According to HSE06 ΔSCF on r²SCAN+rVV10 geometries, an F atom (bonded to 2 Hf of the surface; F-surface Hf 2.11 to 2.12 Å) of reacted hexafluorobutadiene (split into C4F4 (on Hf and O) and 2 × F (on Hf)) on bare monoclinic HfO2(001) (coverage 0.95 per nm²) (remark: its lab check passed, but had no case like this; the surface is metastable, as it has a lower form; other products may be lower) has a F 1s core ionization energy (relative to the vacuum level of the surface with no adsorbate, calibrated using one experimental peak) of 690.68 eV.

According to HSE06 on r²SCAN geometries, an O atom (bonded to 2 Ga and 2 Zn; 2.48 Å from the defect) at an O vacancy (charge 0; the missing O was bonded to 2 Ga and 1 Zn; nearest metals Ga at 1.2 Å, Ga at 1.7 Å, Zn at 2.7 Å, Ga at 3.1 Å and Zn at 3.3 Å) in gallium zinc oxide (amorphous, 1 Ga per 1 Zn) (remark: such values missed their lab check; a learned potential made the glass) has an oxygen-17 quadrupolar coupling C_Q of -3.23 MHz.

According to HISS, a B interstitial in carbon (C) in #227 (spin magnetic moments of 0 and 1 μB in charge states +1 and 0, respectively, metastable in charge state +1) (remark: such values missed their lab check) has an emission FWHM at 0 K for electron capture in charge state +1 of 0.21 eV and an emission bandwidth at 0 K for hole capture by a center of charge 0 of 0.30 eV.

According to PBEsol on r²SCAN geometries, a Cr-on-Ti substitution in Al1 C1 Ti2 in #194 has a local magnetic moment on Cr of 0 Bohr magnetons.

At the ωB97M-V//r²SCAN+rVV10 level, the reaction O-H* + VOCl3 → O-VCl3(OH)* (addition across a double bond) on hydroxylated α-cristobalite SiO2(101) with 4.9 single silanols per nm² (surface cell area 1.63 nm²) (remark: not checked against measurements; a lower path may exist) shows a forward reaction barrier from the adsorbed state of 1.22 eV, a transition state energy with respect to the isolated reactants of 0.74 eV, a ΔE‡_rev of 0.56 eV and an energetic span δE, max(Ej − Ei) with state j after state i of 1.22 eV.

At the DFT-PBEsol level, Ge diffusion along the Σ11 (113)[1-10] symmetric tilt grain boundary in fcc Rh (remark: the same calculation in r2SCAN missed its lab check) shows an excess energy of Ge on a substitutional site over the most favorable Ge configuration there of 0.00 eV, a ΔE(Ge_Rh–V_Rh) vs. the lowest-energy Ge configuration there of 1.50 eV and a ΔE_int for Ge (interstitial or interstitialcy, relative to the most stable Ge state there) of 2.39 eV.

At the RPBE on r²SCAN geometries level, Rh on Al's site in OsAl in Pm-3m (rich limits set by the pure elements or spontaneous vacancies, ignoring other compounds) (remark: not checked against measurements) shows a defect formation energy of dissolved Rh, Os-rich chemical potentials, bulk Rh reference of 1.13 eV and a defect formation energy of dissolved Rh, Al-rich chemical potentials, bulk Rh reference of 1.86 eV.

At the DFT-PBEsol level, the band of the bend of OH bonded to two Al and Mo (one mode per cell) at the reacting site before the step O-H* + (O)2MoF4* → (O)3MoF3* + HF (earlier: MoF6 binds at O-H and loses F as HF, then the grafted group loses F as HF to another O-H) on hydroxylated α-Al2O3(0001) slab bearing 15.3 bridging OH per square nanometer of surface (1.4 nm² supercell) (remark: such values missed their lab check in r2SCAN+rVV10; less sure, as it couples to atoms that were held) shows a vibrational frequency in the harmonic approximation of 666 cm^-1.

At the PBEsol with a finer k-mesh on r²SCAN+rVV10 geometries level, a short-circuited Pd(110)/Hf0.5Zr0.5O2(001)/Pd(110) capacitor with a polar Pca2_1 film (8 cation planes thick, ordered alloy, fcc Pd strained to fit the film, abrupt single-domain model, polarization counted from cubic fluorite, polarized from bottom to top, with one O moved from the film's outermost layer into the electrode at the top interface, one per 79 Å², neutral cell) (remark: the same calculation in r2SCAN+rVV10 missed its lab check; an electrode reconstructed; the defect may be spread over several sites) shows an energy to transfer that O atom into the electrode of 3.41 eV.

At the HSE06 ΔSCF on r²SCAN geometries level, an In atom (with a share of the trapped electrons; neighbours O at 2.12, 2.20 and 2.26 Å; nearest metal Ga at 2.88 Å; 1.81 Å from the defect) at an O vacancy (charge 0; the missing O was bonded to 2 In and 2 Ga; nearest metals In at 1.8 Å, Ga at 1.8 Å, In at 2.1 Å, Ga at 2.3 Å and Ga at 3.7 Å) in indium gallium oxide (amorphous, 2 In per 1 Ga) (remark: not checked against measurements; a learned potential made the glass) shows an In 3d core-level binding energy shift relative to the In average in the defect-free film of -0.70 eV.

At the harmonic transition-state theory on optB88-vdW//rev-vdW-DF2 level, the reaction CH3CH2CH2CH* → CH3CH2CH2C* + H* on Ir(100) (remark: the same calculation in rev-vdW-DF2 missed its lab check on barriers) shows a log10 of the forward rate coefficient in s⁻¹ at 200 °C of 11.4, a log10 of the forward rate coefficient in s⁻¹ at 300 °C of 11.6, a log10 of the forward rate coefficient in s⁻¹ at 400 °C of 11.8 and a log10 of the backward rate constant in site⁻¹ s⁻¹ at 300 °C and unit coverages of 4.4.

According to LAK on r²SCAN geometries, a Ga atom (bonded to 4 O; 2.31 Å from the defect) at interstitial H (charge -1; as a hydroxyl; nearest metals Ga at 2.3 Å, In at 2.7 Å, In at 2.8 Å, In at 2.9 Å and In at 3.1 Å) in indium gallium oxide (amorphous, 3 In per 1 Ga) (remark: such values missed their lab check; a learned potential made the glass; metals trap two of the electrons, and in HSE06 such forms are almost never as stable as charge +1; includes a lasting rearrangement of the glass) has a ⁷¹Ga QCC (C_Q) of -20.9 MHz.

At the TASK level, an O vacancy near the a-Al2O3/monolayer-MoS2 interface (6.3 Å from interface 2 in a-Al2O3, coordinated by 3 Al) (remark: one site in one model; one charge is only metastable; includes a wider rearrangement of the stack; not converged with the cell's size; a lower structure may be missing; the same calculation in HSE06 missed its lab check) shows a defect level (+2/0) above the valence band edge of monolayer MoS2 of 3.19 eV.

At the transition-state theory on r²SCAN+rVV10 with PBEsol's prefactor level, an isolated Zn atom adsorbed at the B-type ledge of Ru(0001) (triangular microfacet geometry) (remark: this method missed its lab check on barriers; the slab's magnetism may be an artefact) shows a k_edge per path for hopping along the step foot (T = 25 °C) of 1e+06 s⁻¹, a k_edge per path for hopping along the step foot (T = 100 °C) of 1.9e+07 s⁻¹, a k_edge per path for hopping along the step foot (T = 250 °C) of 5.4e+08 s⁻¹ and a k_edge per path for hopping along the step foot (T = 400 °C) of 3.4e+09 s⁻¹.

According to r²SCAN with semicore states, an O atom (bonded to 4 In at 2.13 to 2.23 Å) in amorphous In-Ga-Zn-O (In:Ga:Zn = 3:1:1) (non-defective cell, melt-quench realization 5) (remark: such values missed their lab check; a learned potential made the glass; the sign means little, as η is near 1) has an oxygen-17 quadrupolar coupling C_Q of -1.57 MHz.

At the r²SCAN+rVV10 level, nitrogen adatom on free-standing single-layer 1T-SnSe2 (remark: depends on the cell's size; the same atoms are lower as another defect; such values missed their lab check) shows a transition level ε(−1/0) measured from the VBM of 1.06 eV, a transition level ε(−1/0) measured down from the CBM of 0.04 eV and an ε(0/-1) vs. vacuum of -5.28 eV.